Computed values

* Nb4NiPt3 (Fmm2): PET-OMat-S (machine-learned potential) volume 16.1 A^3/atom
* Ca3Cu2O5 (No. 71): DFT-PBEsol volume 11.9 A^3/atom
* SrPbSi (No. 62): MACE-MPA-0 (machine-learned potential) volume 28.7 A^3/atom
* ZrNbSe3Te (No. 6): BEEF-vdW volume 26.2 A^3/atom
* LaBi3In4O12 (No. 6): DFT-PBEsol volume 13.7 A^3/atom
* Sc4NiCu2Ga (No. 166): DFT-PBEsol volume 16.6 A^3/atom
* Sr8Te5Se (C2/m): DFT-PBEsol volume 38.5 A^3/atom
* Cr8BC3 (No. 89): SevenNet-l3i5 (machine-learned potential) volume 9.1 A^3/atom
* Ta5Nb2Co6 (No. 166): MACE-MPA-0 (machine-learned potential) volume 14.4 A^3/atom
* Hf2Co6B (No. 225): DFT (r2SCAN) volume 11.6 A^3/atom
* KGaTe2 (No. 122): SevenNet-0 (machine-learned potential) volume 37.6 A^3/atom
* Ba2Y2TeSe3H2 (No. 69): hybrid DFT (HSE06) volume 27.6 A^3/atom
* Ni2Pd3AuZn6 (I4mm): DFT (r2SCAN) volume 13.4 A^3/atom
* RhPt3 (No. 69): r2SCAN+SOC volume 14.9 A^3/atom
* ZrTa3Si4C8 (P1): DFT (r2SCAN) volume 12.0 A^3/atom
* CeCuAl (P-62m): DFT-PBEsol volume 19.0 A^3/atom